First-principles data

intermetallic CoNiCu₃Al₅ (110) surface [No. 99], 6.2 Å film | PBEsol | largest atomic spin magnetic moment 0.000 μB
CaGeO₃ perovskite [No. 62], B-for-Ge substitution (B_Ge), 1 in 8 | r2SCAN | net spin magnetic moment per cell 1 μB | largest atomic spin magnetic moment 0.432 μB
Hf2RuAu6 [C2/m], (001) surface, 18.5 Å film | r2SCAN | mean nearest-neighbour (NN) spacing 2.774 angstrom | separation of the film's two opposite outermost atomic planes 16.83 angstrom | closest atom–atom distance 2.586 angstrom
Si₅Ge₃Sn₂ [No. 8] | r2SCAN | a 13.44 angstrom | lattice parameter b 4.040 angstrom | unit cell dimension c 9.936 angstrom | density ρ 4.215 g/cm3 | mean nearest-neighbour (NN) spacing 2.423 angstrom | lattice parameter β (conventional cell) 119.5 °
intermetallic MnIr₅ (010) surface [No. 65], 11.4 Å film | HSE06 | average DOS within approximately ±0.2 eV of the Fermi level 0.719 states/eV per atom | spin polarization P close to the Fermi level 23.83 % | largest atomic spin magnetic moment 3.805 μB
strontium silver fluoride SrAgF₄ [No. 140] | r2SCAN | mean atomic volume 15.4 A^3/atom
intermetallic Mg₂LaPd₂ (100) surface [No. 139], 8.2 Å film | HSE06 | work function Φ 3.52 eV
Nb8Ni3Pt [I4mm] | PBEsol | bulk modulus B 202 GPa